Simulation summary

detailed balance with unit sticking on RPBE//rev-vdW-DF2 predicts that SiCl2 adsorbed on the Ir(111) surface (remark: the same calculation in rev-vdW-DF2 missed its lab check on binding energies) has a log10 of the desorption rate constant in s⁻¹ (200 °C) of -9.9, a log10 of the desorption rate constant in s⁻¹ (300 °C) of -5.2 and a log10 of the desorption rate constant in s⁻¹ (400 °C) of -1.9.

rev-vdW-DF2//r2SCAN+rVV10 gives the reaction Ru(chd)(CO)3 → Ru(chd)(CO)2* + CO* (Ru(chd)(CO)3 = tricarbonyl(1,3-cyclohexadiene)ruthenium) at a full inhibitor layer of butanal (bound by butanal → C4H7O* + ½ H2; 5.6 per nm²), less one molecule per cell, on clean TiN(100) surface (1.78 nm² supercell) (remark: not checked against measurements) a transition-state energy (relative to the separated reactants) of 1.69 eV, a shift of the transition-state energy by the inhibitor (inhibited less uninhibited surface, each at its best site) of 2.15 eV and a reaction energy (from the separated reactants to the adsorbed products) of 1.16 eV.

DFT (PBEsol) predicts that the band of the bend of SiH bonded to three Si (4 modes per cell) at the reacting site after the step Cl* + H* → HCl(g) (with one atom from each of two neighbouring top atoms that aren't dimerised (SiH-Cl and SiH-H); each site atom also has an outer H) on Si(001)-2×1 with all other surface sites capped by H (cell area 2.4 nm²) (remark: the product may have lower forms) has a harmonic wavenumber (intensity-weighted mean) of 591 cm-1.

hybrid DFT (HSE06) gives B_S point defect in suspended monolayer 1T-HfS2 (remark: depends on the cell's size; not checked against measurements) a formation energy when neutral (from α-B and α-S) of 5.81 eV.

ωB97M-V//ωB97X-D3(BJ) gives gaseous InCl(NMe3) (name: chloro(trimethylamine)indium) a In 5s share of the orbital emptied by vertical ionization of 44 %, a Cl 3p share of the orbital emptied by vertical ionization of 19 %, a N 2p share of the orbital emptied by vertical ionization of 13 %, a In 5p share of the orbital emptied by vertical ionization of 13 % and a root-mean-square radius of the orbital emptied by vertical ionization of 2.2 Å.

r2SCAN+rVV10 gives the initially bare (110) surface of rutile TiO2 after exchanging 0.9 oxygen atoms per square nanometer for 2 chlorine atoms apiece (1.15 nm² surface cell) (remark: a rebuilt layer, which a real surface needn't reach; from a provisional projection; sensitive to the slab's thickness) a mean ICOHP of the intact back bonds to O before the modification (surface Ti bonded to 1 Cl of the added atoms) of -3.94 eV and a mean ICOHP of the intact back bonds to O after the modification (surface Ti bonded to 1 Cl of the added atoms) of -4.34 eV.

HSE06-D3(BJ)//r2SCAN+rVV10 gives the reaction Ca* + 2 F* + 2 SiCl4(g) → Ca vacancy + CaCl2(g) + 2 SiFCl3(g) at a top Ca atom (originally bonded to 7 F) on CaF2(111) (1.52 nm² cell) (remark: r2SCAN+rVV10 missed its lab check on which materials etch) an overall reaction energy per atom removed of 5.00 eV.

hybrid DFT (HSE06) predicts that Mg-doped wurtzite BeO with Mg on 50% of cation sites (stress-free, Be24Mg24O48 SQS supercell, one configuration) (remark: not checked against measurements) has a static permittivity perpendicular to c (at fixed strain) of 7.57, a static permittivity along c (at fixed strain) of 10.03, an optical permittivity perpendicular to c of 2.84 and an optical permittivity along c of 2.88.

DLPNO-CCSD(T)/CBS//B3LYP-D4 plus ωB97M-V/SMD solvation gives Si–N bond cleavage by aqueous NH2O⁻ in the silicon nitride cluster model Si(NH2)3-NH2 (extra explicit waters: 3, etchant: 1 M, mechanism: associative) (remark: this method missed its lab check; ωB97M-V's Si-N barriers are far below those from measured etch rates) a Gibbs energy barrier at 25 °C (largest rise from the reactants or any minimum reached first) of 55.5 kJ/mol and a log10 of the Eyring rate per bond in s⁻¹ (25 °C, 1 mol/L of etchant) of 3.1.

r2SCAN+rVV10 gives the reaction Si-N + CH3OH → Si-OCH3 + H-N of one molecule with one Si-N bond in hydrogenated silicon nitride glass (SiN:H, H atomic fraction 20%) represented by Si44N62H26 (at one 1.79 Å bond picked for a low transition state, with the attacked Si bonded to 1 H and 3 N, and the leaving N to 1 H and 2 Si at angles of 119° and 126° to the bond, in the product) (remark: the glass is a bond-switching model) a Bader charge of the attacked Si of 3.04 e, a Bader charge of the leaving N of -1.69 e, a Bader charge of the molecule's O of -1.40 e and a Bader charge of the transferred H of 0.49 e.

DLPNO-CCSD(T)/CBS//B3LYP-D4 plus ωB97M-V/SMD solvation gives the reaction of Si(OH)3-SiH3 (a silicon cluster model) with H3O⁺ in water that hydrolyzes the Si–Si bond (extra explicit waters: 3, etchant: 1 M, mechanism: associative) (remark: this method missed its lab check; the change with temperature is unreliable; probably too high, as the hydronium must stay beside the bond) a log10 of the Eyring rate per bond in s⁻¹ (80 °C, 1 mol/L of etchant) of -11.5 and a log10 of the Eyring rate per bond in s⁻¹ (160 °C, 1 mol/L of etchant) of -8.9.

DFT (r2SCAN) gives an O atom (bonded to 2 In and 2 Zn; 2.90 Å from the defect) at an O vacancy holding one H (charge +1; as H on metal; the missing O was bonded to 3 In; nearest metals In at 2.1 Å, In at 2.1 Å, In at 2.6 Å, In at 3.3 Å and Zn at 3.5 Å) in amorphous In-Ga-Zn oxide (In:Ga:Zn = 2:1:2) (remark: not checked against measurements; a learned potential made the glass; without the cell's charged background, about 0.2 eV higher per unit of positive charge; with the core hole its sign may differ) an initial-state O 1s binding-energy shift (relative to its element's mean in the defect-free film) of 0.71 eV and an initial-state O 1s binding-energy shift (relative to the same atom without the defect) of 0.24 eV.

r2SCAN+rVV10//rev-vdW-DF2 predicts that the reaction Rh(cyclo[C(CHCH3)CHCHCHCH])(chd)* → Rh(chd)* + cyclo[C(CHCH3)CHCHCHCH]* on Rh(211) (chd: 1,3-cyclohexadiene) (remark: this method puts whole depositions too far uphill; the slab's lower magnetic state isn't used) has a reaction energy (each species adsorbed separately) of -0.67 eV.

r2SCAN+rVV10 predicts that B-doped wurtzite GaN with B on 16.7% of cation sites ((0001) film, -2% biaxial strain, one Ga40B8N48 SQS, lowest-barrier unconstrained switching path found, 48 f.u.) (remark: not checked against measurements) has a switching barrier of 117.6 meV per formula unit.

transition-state theory on rev-vdW-DF2//r2SCAN+rVV10 predicts that the reaction [C4H12NSi]H* + MoCl5 → [C4H12NSi]MoCl4* + HCl at a full inhibitor layer of bis(dimethylamino)dimethylsilane (bound by SiMe2(NMe2)2 + 2 H* → SiC4H13N* + C2H7N; 2.0 per nm²), less one molecule per cell, on native oxide of tungsten, modeled as amorphous WO3 with 4.1 OH per nm² (A = 1.46 nm², P = 10 Pa) (remark: not checked against measurements; from a constrained structure, not a true saddle; one patch of a glass that a learned potential made; with estimated vibrations) has a log10 of the rate constant of the reaction from the adsorbed state in s⁻¹ (400 °C) of -12.7.

RPBE//r2SCAN+rVV10 gives the reaction Al(CO)2* + 3 F* → Al vacancy + AlF3(CO)2(g) at a top Al atom (originally bonded to 3 F and 3 O) on α-Al2O3(0001) slab with a fluorinated surface holding 10.2 F per nm² (rebuilt surface geometry, in-plane cell area 1.37 nm²) (remark: not checked against measurements; a state may be metastable; the starting site has a lower form; the surface has many rebuilt forms, and lower ones may exist) a desorption energy of the etch product of 2.15 eV.

LAK on r2SCAN geometries gives an O atom (neighbours In at 2.08 Å (which has 5 O), Zn at 2.10 Å (5 O), In at 2.13 Å (5 O); 2.58 Å from the defect) at an O vacancy (charge +1; the missing O was bonded to 2 In, 1 Ga and 1 Zn; nearest metals Zn at 1.8 Å, In at 2.0 Å, Ga at 2.1 Å, In at 3.1 Å and Ga at 3.6 Å) in InGaZnO4 quenched into the amorphous state at 3 K ps⁻¹ (remark: a learned potential made the glass; it may ionize in a larger cell; this form is never the stable one in HSE06) a net s spin on the atom (in its PAW sphere) of 0.004 electrons and a net p spin on the atom (in its PAW sphere) of 0.058 electrons.

optB88-vdW//rev-vdW-DF2 predicts that CHOH adsorbed on the Cu(111) surface (remark: the same calculation in rev-vdW-DF2 missed its lab check) has a formation energy (against CH4(g), H2O(g) and H2(g)) of 2.46 eV.

DFT (r2SCAN) gives a free-standing 0.8 nm diameter [100] nanowire of MoSi2 in I4/mmm (12 atoms per repeat, as Mo4Si8) a share of the bulk's bonds lost in the ideal cut (bonds of up to 3.13 Å) of 35 % and a share of undercoordinated atoms in the ideal cut of 83 %.

harmonic transition-state theory on optB88-vdW//rev-vdW-DF2 predicts that CH2CHCC* → CHCHCC* + H* on Al/Rh-terminated RhAl(110) (remark: the same calculation in rev-vdW-DF2 missed its lab check on barriers) has a log10 of the forward rate constant in s⁻¹ (200 °C) of 6.1, a log10 of the forward rate constant in s⁻¹ (300 °C) of 7.2, a log10 of the forward rate constant in s⁻¹ (400 °C) of 7.9 and a log10 of the backward rate constant in s⁻¹ (300 °C, per site at unit coverages) of 7.8.

DFT (r2SCAN) gives polar orthorhombic (Pca21) Hf0.5Zr0.5O2 with C on 6.25% of the cation sites (stress-free, one quasi-random Hf15Zr15C2O64 cell, uniform polarization reversal through the tetragonal structure) (remark: not checked against measurements; the tetragonal structure is distorted) a switching barrier of 120.6 meV per formula unit, an energy of the reversed state relative to the start, with the dopants left in place of -3.0 meV per formula unit and a spontaneous polarization (half the charge switched along c) of 48.8 μC/cm².

DFT (PBEsol) gives wurtzite ZnO with Mg on 50% of the cation sites ((0001) film at +1% biaxial strain, one quasi-random Zn24Mg24O48 cell, single domain) (remark: the same calculation in r2SCAN+rVV10 missed its lab check) a piezoelectric constant d33,f of a clamped film (along its normal) of 11.30 pm/V.

HSE06+rVV10 on r2SCAN+rVV10 geometries gives free-standing monolayer 1H-MoS2 with one Nb_Mo substitutional defect and one adsorbed Ti atom (remark: not checked against measurements; assumes that the spin changes freely) a barrier to pass through the sheet from where it lands of 3.19 eV.

B2GP-PLYP-D3(BJ)//ωB97X-D3(BJ) gives the gas-phase ion-pair dissociation e⁻ + BH3(OH2) → BH2(OH2)⁺ + H⁻ + e⁻ (remark: not checked against measurements) a thermochemical threshold energy at 0 K of 9.34 eV.

rev-vdW-DF2 predicts that Ti(NMe2)4 adsorbed on bare CoSi2(111), ending in a Si-Co-Si trilayer (molecularly adsorbed at 0.91 per nm²) (remark: not checked against measurements) has an adsorption energy (negative if bound) of -2.58 eV.

r2SCAN+rVV10 gives Pbcn-phase Hf0.5Zr0.5O2 with Ti substituting 6.25% of the cations (polar-phase (001) in-plane lattice, ε_∥ = -2%, this phase in its lowest-energy epitaxial orientation, single quasirandom Hf15Zr15Ti2O64 supercell) a mean Bader charge of Ti of 2.38 e, a mean Bader charge of Hf of 2.73 e, a mean Bader charge of Zr of 2.70 e and a mean Bader charge of O of -1.35 e.

rev-vdW-DF2 gives the I-transfer step from adsorbed AlI3 to the Mo(321) surface, AlI3* → AlI2* + I* (remark: this method missed its lab check; it probably has a faster way to split; no saddle, as the path falls straight to the products; a reactant or product has no intact minimum; further bonds break past the saddle) an energy of the proposed path's top relative to the gas-phase reactant of -5.08 eV.

r2SCAN + dilute-defect thermodynamics with r2SCAN vibrations gives the Al vacancy (VAl) in cubic Mo3Al in No. 223 (remark: this method missed its lab check on diffusion in compounds) a log10 of the equilibrium concentration per lattice site at 400 °C (stoichiometric crystal) of -22.8, a log10 of the equilibrium concentration per lattice site at 400 °C (0.2 at.% excess Al) of -27.8 and a log10 of the equilibrium concentration per lattice site at 400 °C (0.2 at.% excess Mo) of -17.8.

B2GP-PLYP-D3(BJ)//ωB97X-D3(BJ) gives O-atom loss on electron ionization of gaseous SeOF (products: SeF⁺ + O + 2 e⁻) (remark: not checked against measurements) a thermochemical threshold energy at 0 K of 14.04 eV.

hybrid DFT (HSE06) predicts that O vacancy near the amorphous Al2O3/amorphous InGaZnO4 interface (1.4 Å into the amorphous Al2O3 from interface 2, total charge +2, reaction: H in the O vacancy + H on a nearby anion → the vacancy + H2) (remark: one path at one site in one model; the start differs between HSE06 and r2SCAN; not checked against measurements) has a forward barrier of 1.41 eV.

PBE0-D3(BJ)//ωB97X-D3(BJ) predicts that dissociative electron ionisation of an isolated GeBrI3 molecule giving neutral GeI3, Br⁺ and 2 outgoing electrons (remark: not checked against measurements) has a thermochemical threshold energy at 0 K of 14.64 eV.

harmonic transition-state theory on RPBE//rev-vdW-DF2 gives the reaction SiCl2CH2CHCH2* → SiClCH2CHCH2* + Cl* on Co/Si-terminated CoSi(100) a log10 of the forward rate constant in s⁻¹ (200 °C) of 6.4, a log10 of the forward rate constant in s⁻¹ (300 °C) of 7.4, a log10 of the forward rate constant in s⁻¹ (400 °C) of 8.2 and a log10 of the backward rate constant in s⁻¹ (300 °C, per site at unit coverages) of 9.4.